Calculated properties

r2SCAN predicts that RhAgIn<sub>2</sub> [P4/mmm] has an In 5p orbital occupancy per atom of 2.2 and an E<sub>F</sub>-referenced center of mass of the occupied In 5p partial DOS of -3.98 eV.
r2SCAN+U predicts that BaAgPuO<sub>5</sub> [C2/c] has a Pu 5f orbital occupancy per atom of 4.8, a normalized first moment of the occupied Pu 5f projected density of states about the VBM of -2.34 eV, an O 2p orbital occupancy per atom of 4.6 and a normalized first moment of the occupied O 2p projected density of states about the VBM of -2.77 eV.
r2SCAN predicts that La6ZnAl3 [P21/m] has a La 5d orbital occupancy per atom of 2.4, an E<sub>F</sub>-referenced center of mass of the occupied La 5d partial DOS of -1.48 eV, a La 4f orbital occupancy per atom of 0.1, an E<sub>F</sub>-referenced center of mass of the occupied La 4f partial DOS of -0.90 eV, a Zn 3d orbital occupancy per atom of 9.9 and an E<sub>F</sub>-referenced center of mass of the occupied Zn 3d partial DOS of -7.10 eV.
r2SCAN gives Ba2ZnRuO6 [Fm-3m] an O 2p orbital occupancy per atom of 5.1 and an E<sub>F</sub>-referenced center of mass of the occupied O 2p partial DOS of -2.68 eV.